[PBEsol] CaY4Se7 in Cm, No. 8: me* = 0.56 m_e
[HSE06] SrRu2GeAs in I4mm, No. 107, +1% biaxial strain in the (001) plane: DOS within ~0.2 eV of EF = 0.362 states/eV per atom, energy difference ΔE with respect to the unstrained lattice = 2.924 meV/atom, average in-plane stress (σxx + σyy)/2 (tensile > 0) = 2.537 GPa
[HSE06] Sr2ZnO2Br2 in C2/m, No. 12: computed smallest direct gap = 5.162 eV
[HSE06] LaCoIrGe2 in I-4m2, No. 119: atomic volume = 17.8 A^3/atom
[HSE06] SnGe3O8 in R-3: computed VBM–CBM gap = 3.14 eV
[PBEsol] Cu2SiO3 in Imm2, No. 44: computed VBM–CBM gap = 0.00 eV
[r2SCAN] FrRb2I3 in P-3m1: cell parameter a = 5.342 Å, c-axis lattice parameter = 13.20 Å, ρ = 3.943 g/cc, average nearest-neighbor distance ⟨dNN⟩ = 3.755 Å, average distance from I to its 6 nearest neighbors = 3.791 Å
[r2SCAN] MoPt2-type WPt2, +2% biaxial strain in the (001) plane: computed VBM–CBM gap = 0.00 eV
[HSE06] BaSrAg2SbAs in C2/m, No. 12: atomic volume = 28.3 A^3/atom
[r2SCAN] germanium diselenide in C222_1, No. 20, on the lattice of SiSe2 (remark: without LO-TO splitting): highest-frequency Γ mode without LO–TO splitting = 306 cm-1
[r²SCAN+D3(BJ)-ATM] Cs4Au2PSb in Amm2, No. 38: computed smallest direct gap = 1.393 eV
[SevenNet-l3i5 (machine-learned potential)] Ta2CoAl3 in R-3m, No. 166, +0.5% uniaxial strain along [11-20] (remark: without LO-TO splitting): highest-frequency Γ mode without LO–TO splitting = 589 cm-1